Calculated properties

zirconium at a Σ = 17 (410)[001] symmetrical tilt boundary in an fcc copper bicrystal, solute at the most compressed Cu site of the GB, 1 atom per 0.79 nm² by r2SCAN (remark: this method missed its lab check) → E_seg relative to a substitutional site in bulk Cu (negative if bound) 0.77 eV
loss of SiH from cyclo[C(CH2CH3)(SiH)CHCHCHCH](a) to give EtCp(a) + SiH(a) on NiSi (Ni/Si-terminated (111) surface) by harmonic transition-state theory on rev-vdW-DF2 (remark: this method missed its lab check on barriers) → log10 of the reverse rate coefficient in s⁻¹ per surface site at 300 °C, for unit coverages of the reacting species -0.1
elementary step cyclo[C(CH2CH3)(O)CHCHCHCH]* → cyclo[C(CH2CH3)(O)CCHCHCH]* + H* on the Ru(10-15) surface by RPBE//rev-vdW-DF2 (remark: not checked against measurements) → energy of reaction with all species adsorbed separately 0.13 eV
shorted PbTiO3 FeCAP (P4mm phase, (001) orientation) with SrO-terminated SrRuO3(001) on both sides, 17 cation planes thick, ending in TiO2, cubic perovskite SrRuO3 strained to fit the film, abrupt single-domain model, with Al in place of all the outermost cations at its top interface, polarized toward the top interface, reached by spontaneous reversal from the opposite polarity, at the interface that the polarization points toward by r2SCAN+rVV10 (remark: not checked against measurements; the film reconstructed here) → number of contacts from film Al to electrode O, normalized by interface area 6.6 per nm², minimum Al(film)–O(electrode) interatomic distance d_min 1.88 Å, interatomic distance averaged over Al(film)···O(electrode) contacts 1.88 Å, number of contacts from film O to electrode Sr, normalized by interface area 26.6 per nm², minimum O(film)–Sr(electrode) interatomic distance d_min 2.69 Å, interatomic distance averaged over O(film)···Sr(electrode) contacts 2.69 Å
OH-terminated m-HfO2(-111) (terminal OH: 2.3 nm⁻², bridging OH: 2.3 nm⁻²), surface Hf atom (bonded to 6 O, and to I of the adsorbate; 1.6 Å below the adsorbate-free surface's top heavy atom) beside intact adsorbed EtI, coverage 0.76 × 10¹⁴ cm⁻² by r2SCAN ΔSCF on r2SCAN+rVV10 geometries (remark: its lab check passed, but had no case like this; less sure for a transition metal in a compound) → Hf 4f7/2 chemical shift referenced to the substrate's own Hf 4f7/2 line 0.22 eV, initial-state contribution to the substrate-referenced hafnium 4f7/2 binding-energy shift 0.20 eV, final-state (screening) contribution to the Hf 4f7/2 binding energy shift from the substrate line 0.02 eV
SiCl2I2 adsorbed on the (111) facet of NiSi2 with Si as the terminating layer by r2SCAN+rVV10//rev-vdW-DF2 (remark: the same calculation in rev-vdW-DF2 missed its lab check) → ΔE_ads (negative for stable adsorption) -0.61 eV, ΔE_form (ref. HCl(g), SiH4(g), HI(g), H2(g)) -3.59 eV
amorphous InGaZnO4 of low density (4.75 g/cm³), In atom (with a share of the trapped electrons; neighbours O at 2.14, 2.19, 2.19 and 2.36 Å; nearest metal Ga at 2.74 Å; 3.66 Å from the defect) at interstitial H (charge -1; as a hydroxyl; nearest metals In at 2.7 Å, In at 2.8 Å, In at 2.8 Å, Ga at 2.8 Å and Ga at 2.9 Å) by HSE06 on r2SCAN geometries (remark: such values missed their lab check, which had only other elements; a learned potential made the glass; it may ionize in a larger cell; metals trap two of the electrons, and in HSE06 such forms are almost never as stable as charge +1; includes a lasting rearrangement of the glass) → ¹¹⁵In C_Q -211 MHz, quadrupolar asymmetry parameter η_Q 0.49
O-site F in amorphous In-Zn mixed oxide ([In]:[Zn] = 1:5), O site, host d(O–Zn) = 2.02, 2.04, 2.05 Å and d(O–In) = 2.30 Å, E_F = E_CBM, μ = ½E(F2) and ½E(O2) by DD-PBE0 (remark: a learned potential made the glass; not checked against measurements; one site in one model) → charged-state formation energy (q = +1) -0.71 eV